Simulation summary

According to HSE06 on r2SCAN+rVV10 geometries, GaN (wurtzite), Zn content 4.17% and Ti content 4.17% of cation sites (no applied stress, one quasirandom Ga44Zn2Ti2N48 supercell, lowest-energy route found for polarity inversion of 48 f.u., path unconstrained) has a calculated band gap E_g (at the transition state) of 3.0 eV.
At the a collision-limit estimate on r2SCAN-D4//PBE0-D3(BJ) level, the gas-phase reaction ReO3H → ReO3 + H (remark: not checked against measurements) shows a log10(k∞,max/s⁻¹) at 200 °C of -20.3, a log10(k∞,max/s⁻¹) at 300 °C of -13.8 and a log10(k∞,max/s⁻¹) at 400 °C of -9.2.